DFT-HSE06 gives Ca$_{4}$PBiBrCl (P2/m) a ρ of 3.587 g/cm³, an average nearest-neighbour interatomic distance of 2.971 angstrom, an a-axis length of 7.562 angstrom, a unit-cell parameter b of 4.380 angstrom, a unit cell dimension c of 7.757 angstrom and a lattice angle β of the conventional cell of 111.7 degrees.
DFT-r2SCAN predicts that CuNiGe (Amm2) has a ρ of 7.745 g/cm³, an average nearest-neighbour interatomic distance of 2.413 angstrom, an a-axis length of 4.060 angstrom, a unit-cell parameter b of 4.964 angstrom, a unit cell dimension c of 8.293 angstrom and a mean first-shell distance at the Ge site of 2.490 angstrom.
DFT-r2SCAN predicts that TaSi (Cmcm) has a ρ of 11.47 g/cm³, an average nearest-neighbour interatomic distance of 2.483 angstrom, an a-axis length of 3.470 angstrom, a unit-cell parameter b of 9.268 angstrom, a unit cell dimension c of 3.762 angstrom and a ⟨d$_{NN}$⟩ (Ta site, 7-fold coordination) of 2.637 angstrom.
DFT-r2SCAN gives HgCdC4N4S4 (I-4) (+1.5% uniaxial strain along [100]) a ρ of 3.151 g/cm³, an average nearest-neighbour interatomic distance of 1.476 angstrom, a distance from nitrogen to the closest atom in its first coordination shell of 1.166 angstrom, a maximum first-shell bond length around nitrogen of 1.167 angstrom and an average Poisson strain of -0.604 %. When unstrained HgCdC4N4S4 (I-4) is measured, the density is 3.3 g/cm³ (single crystal, measured density).